1. ordered Mg0.5Zn0.5S0.75Te0.25 [No. 160]: hybrid DFT (HSE06) calculated band gap 1.2 eV
2. 3C-silicon carbide [No. 216], +1% biaxial strain in the (111) plane: DFT-PBEsol reciprocal of the direction-averaged inverse hole effective mass 0.511 mₑ, strain energy 3.568 meV per atom, half-trace of the in-plane stress tensor (compression negative) 5.691 GPa; vs measured: unstrained SiC (3C, F-43m): hole mass 0.45 m_e
3. Ag5Sn3 [C2/m]: PET-OMAD-S (machine-learned potential) formation energy 0.0 eV/atom
4. indium zinc nitride In2ZnN [No. 63], -1.5% uniaxial strain along [100]: DFT-PBEsol calculated band gap 0.0 eV
5. Mg2GaVO6 [R3]: DFT-PBEsol elastic stiffness c13 85.14 GPa, elastic stiffness c33 257.7 GPa, elastic stiffness c44 63.83 GPa, ν_H 0.304, v_L (polycrystal) 7.650 km s⁻¹, aggregate shear-wave velocity V_S 4.056 km s⁻¹
6. TiMoMn4 [F-43m]: MACE-MPA-0 (machine-learned potential) formation energy -0.2 eV/atom
7. BeCu2GeTe4 [No. 82]: hybrid DFT (HSE06) formation energy -0.3 eV/atom
8. intermetallic MgFeSn [No. 129], spins parallel: BLYP net spin moment 0.8 μ_B/atom
9. Na3Ag3Zn2NiO6 [No. 157]: revTPSS spin polarization ratio near the Fermi energy -43.06 %, highest spin magnetic moment among all atomic sites 1.754 μ_B
10. Y2Si2O7 (yttrium disilicate) [No. 227]: DFT (r2SCAN) reciprocal of the direction-averaged inverse hole effective mass 1.486 mₑ
11. indium gallium magnesium oxide InGaMgO4 [No. 160], +1.6% biaxial strain in the (0001) plane: DFT-PBEsol calculated band gap 2.0 eV
12. C18H8N4O2 [C2/m]: DD-r2SCANH calculated direct band gap 3.972 eV
13. Hg3Mn3Se2Te4 [No. 156]: hybrid DFT (HSE06) density of states within about 0.4 eV of the Fermi energy 0.028 states/eV per atom, spin polarization ratio near the Fermi energy 68.47 %, highest spin magnetic moment among all atomic sites 4.526 μ_B
14. intermetallic TiMn4Al [No. 216], -4.5% biaxial strain in the (111) plane: DFT (r2SCAN) unit-cell edge length a 6.530 Å, D_calc 7.070 g/cm³, mean distance to the closest neighbouring atom 2.386 Å, d_min(Mn–first shell) 2.230 Å, largest Mn–ligand distance in the first coordination shell 2.395 Å, lattice strain perpendicular to the (111) planes 4.781 %
15. TaZnAl2 [I4/mmm]: DFT-PBEsol density of states within about 0.2 eV of the Fermi energy 0.402 states/eV per atom, mean carrier speed at the Fermi energy 4.786 10⁵ m/s, G_H 90.55 GPa, isotropic Young's modulus in the Voigt–Reuss–Hill (VRH) scheme 223.5 GPa, elastic stiffness c11 214.8 GPa, elastic stiffness c12 142.1 GPa
16. vanadium tin platinum selenide VSnPtSe6 [No. 8], spins alternating (001) planes: rVV10 D_calc 6.606 g/cm³, mean distance to the closest neighbouring atom 2.577 Å
17. RbVOBr4 [C2]: rev-vdW-DF2 (remark: doubtful: two programs disagree under rev-vdW-DF2) mean atomic volume 27 Å³ per atom
18. rubidium cadmium bismuth bromide RbCdBiBr6 [No. 149]: TM electron effective mass m* 0.96 mₑ
19. ordered In0.625Al0.375As0.5Sb0.5 [No. 160]: r2SCAN+D3(BJ)-ATM+SOC formation energy -0.3 eV/atom
20. TaAs2 [C2/m], +3% uniaxial strain along [010], other dimensions held: DFT (r2SCAN) mean distance to the closest neighbouring atom 2.622 Å, d_min(Ta–first shell) 2.683 Å, largest Ta–ligand distance in the first coordination shell 3.525 Å
21. intermetallic BaMgZn2 [No. 160]: OFR2 density of states within about 0.2 eV of the Fermi energy 0.752 states/eV per atom, mean carrier speed at the Fermi energy 3.888 10⁵ m/s
22. intermetallic MnCo7 [No. 225], +1% biaxial strain in the (110) plane, other dimensions held: DFT (r2SCAN) density of states within about 0.2 eV of the Fermi energy 0.594 states/eV per atom, spin polarization ratio near the Fermi energy -54.82 %, highest spin magnetic moment among all atomic sites 3.281 μ_B
23. intermetallic Ni3Pt4Cu [No. 123], at 10 GPa: hybrid DFT (HSE06) density of states within about 0.2 eV of the Fermi energy 0.338 states/eV per atom, spin polarization ratio near the Fermi energy -31.24 %, highest spin magnetic moment among all atomic sites 1.282 μ_B
24. magnesium beryllium zinc sulfide MgBe2Zn2S5 [No. 160]: DFT (r2SCAN) calculated band gap 3.4 eV